DFT results

the study of a defect (r²SCAN, against HSE06's band edges) gives a Cu_Zn center in Zn2GaPN4 (I-4, #82) a defect's formation energy in mid-gap, under the growth that favours it of 2.12 eV and a defect's formation energy in mid-gap on its cheapest site, under the growth that favours it of 2.12 eV.

HSEsol predicts that Ca8Y7Bi8MoSe32 (C2/m, #12) has a calculated band gap of 1.5 eV.

DFT (r2SCAN) gives a neutral V_Mg center in SrMg2Rh (Cmcm, #63) (Mg-rich) a formation energy of 1.5 eV.

DFT (r2SCAN) gives Ba2AgAl7 (P-4m2) a density of 4.02 g/cm³, an energy above competing phases of 20 meV/atom, a cohesive energy of 3.48 eV/atom and a states at Fermi level of 0.35 per eV per atom.

DFT (r2SCAN) predicts that the (10-11) surface of beta-YAl3 (R-3m) has a work function of 3.4 eV.

the study of a defect (r²SCAN, against HSE06's band edges) gives a Si_S center in Cd4OS3 (Pmn21, #31) a defect's formation energy in mid-gap, under the growth that favours it of 3.77 eV.

DFT (r2SCAN) predicts that HfSi2O6 (110) (C2/c, #15) has an ionization energy of 7.2 eV.

r²SCAN, against HSE06's band edges predicts that a V_S center in GeSi2S6 (C2/c, #15) has a defect's acceptor level, above the valence-band top of 2.24 eV.

r²SCAN+U predicts that Ba4Sr2Gd2Co4O15 (Cc, #9) has a formation energy of -2.6 eV/atom.

DFT-PBEsol gives ZrNb3C4 (01-18) (R-3m, #166) a surface energy of 1.7 J/m2.

hybrid DFT (HSE06) gives Cu2MgSiS4 (I-42m, #121) a net magnetic moment of 0.0 μB/atom.

r²SCANh predicts that NiGa15Si8Te8 (C2, #5) has a calculated band gap of 0.0 eV.